First-principles data

According to PBE, Ru4TiSc3 (Im-3m) has a calculated band gap of 0.00 eV.
According to optB88-vdW, InAlAg2Te4 (I-4) has a calculated band gap of 0.45 eV.
According to HSEsol, AlBP2 (P-4m2) has a calculated band gap of 1.25 eV.
At the PBEsol level, Mo2NP (P-6m2) shows a calculated band gap of 0.00 eV.
According to GW (G0W0 from PBE), rock salt CaS (+1.2% uniaxial strain parallel to [001]) has a calculated band gap of 4.06 eV. In experiments on unstrained CaS (Fm-3m), the band gap is 4.4 eV (indirect).
At the r2SCAN+D4 level, AlGa2BN4 (P-42m) shows a calculated band gap of 3.37 eV.
According to WC, AlN (P = 10 GPa) has a calculated band gap of 4.58 eV. As measured, AlN (wurtzite, P63mc) at ambient pressure has a band gap of 6.2 eV (298 K).
According to LAK, defect chalcopyrite Al2HgSe4 has a calculated band gap of 2.28 eV.